First-principles data

* cubic Fe4N(100)/Cu3Au-type HfIr3(100) stack: r2SCAN+rVV10 interfacial work of separation 6.42 J/m^2, shortest distance across the interface 2.54 Å, contact potential difference (CPD) -1.09 eV
* face-centered cubic Al(100)/tetragonal AgLaOS(001) stack, fit 4: r2SCAN+rVV10 (remark: this method failed a lab check: work of separation) interfacial work of separation 1.60 J/m^2